DFT results

crystal	space group	case	functional	result
CsCl-type HfPd	-	-	BLYP	average DOS within approximately ±0.2 eV of the Fermi level 0.939 states/eV per atom; avg. Fermi velocity v_F 5.391 10⁵ m/s
ε-Cu3Sn	Pmmn, no. 59	biaxial ε_∥ = +1.2%, (001) plane	r2SCAN+rVV10	average DOS within approximately ±0.2 eV of the Fermi level 0.248 states/eV per atom; strain energy E_s 1.839 meV/atom; direction-averaged in-plane stress σ_ip (positive for tension) 1.678 GPa
double perovskite Cs2KAgF6	-	-	DFT-r2SCAN	average DOS within approximately ±0.2 eV of the Fermi level 1.046 states/eV per atom
tetragonal La2Bi	I4/mmm, no. 139	-	DFT-PBEsol	average DOS within approximately ±0.2 eV of the Fermi level 1.341 states/eV per atom